PBEsol on HSE06 geometries gives Ge substituting for Al adjacent to a H interstitial in wurtzite AlN (space group P6_3mc, hexagonal) (charge +1, spin 1/2, about Cs symmetry, nucleus: Al with 4 N at 1.87 to 1.92 Å, 4.04 Å from the atom with the most spin, mean of 2 alike) (remark: this charge is never the stable one) a ²⁷Al C_Q of 3.75 MHz and a spin density integrated over the atom's Voronoi cell of 0.009 electrons.
PBEsol on HSE06 geometries predicts that Ir on Al's site in alpha-Al2O3 (space group R-3c) (charge -3, spin 1/2, about C1 symmetry, nucleus: Al with 6 O at 1.84 to 1.97 Å, 4.44 Å from the atom with the most spin) (remark: this charge is never the stable one) has a ²⁷Al C_Q of -2.14 MHz and a spin density integrated over the atom's Voronoi cell of 0.008 electrons.